Computed values

According to PBEsol+DMFT, NiAs-type NbS (space group P63/mmc) has a highest long-lived on-site d-electron moment in the paramagnetic (PM) phase of 0.134 μB, a largest instantaneous d-shell magnetic moment of 1.694 μB and a quasiparticle mass renormalization of 1.125.

At the WC+SOC level, NbTiMo4 (space group Cmmm) shows a calculated bandgap energy of 0.0 eV.

According to PBEsol, CaPdF6 (space group Fm-3m) has an E_f of -2.3 eV per atom.

According to PBEsol, Y2TiIn2 (space group Immm) (cell parameters taken from Y2ScIn2) has a mean density of states in a window of roughly ±0.2 eV centred on E_F of 0.976 states/eV per atom, a near-E_F spin polarization of 20.53 %, a largest local spin magnetic moment μ_spin of 1.147 μB, a Drude plasma energy ħω_p averaged over directions of 2.104 eV and an orientation-averaged ρλ product of 29.64 10⁻¹⁶ Ω m².

At the DD-r²SCANH level, ordered Ga0.5Al0.5BN2 (space group R3m) shows a calculated smallest direct gap of 5.646 eV.

At the PET-OMAD-S (machine-learned potential) level, LiRhS2 (space group P-3m1) shows a V/N of 15 Å3/atom.

At the PET-OMAD-S (machine-learned potential) level, TaRhPt2 (space group P4/mmm) (remark: without LO-TO splitting) shows a highest optical phonon frequency at Γ of 191 cm^-1.

At the PBEsol level, Ta2Ru (space group P4/mmm) shows a ρ(300 K) of 53 uOhm cm.

At the PBEsol level, Ga3BP3Sb (space group Amm2) (on the lattice of Al3BP3Sb) (remark: without LO-TO splitting) shows a highest optical phonon frequency at Γ of 602 cm^-1.

According to r²SCAN, Hg4Zn3Se2Te5 (space group R3m) (+0.8% biaxial strain in the (11-20) plane) has a V/N of 31 Å3/atom.

At the HSE06 level, SrThI6 (space group R-3) shows a calculated bandgap energy of 4.1 eV.

According to CHGNet 0.3.0+D3(BJ) (machine-learned potential), SrHfNb2O8 (space group C2/m) (remark: doubtful: it relaxed to a cell whose proportions differ from the given one's by over 8%) has a Debye temperature from elastic constants of 279.6 K.

According to SG4, Zn2Ge2Bi3As (space group C2) has a V/N of 29 Å3/atom.

According to r²SCAN+SOC, SrCaPt2Ga (space group Imm2) (remark: doubtful: it includes the strain energy of another functional's geometry) has an E_f of -0.9 eV per atom.

At the PBEsol level, ordered Ge0.75Si0.25 (space group R3m) (+2% biaxial strain in (0001), no Poisson relaxation) (remark: doubtful: the gap is so narrow that the bands may be crossed or inverted) shows a calculated smallest direct gap of 0.176 eV.

According to HSEsol, TiWS2Te2 (space group P-6m2) ([11-20] axis strained uniaxially by -2%) has a calculated bandgap energy of 0.0 eV.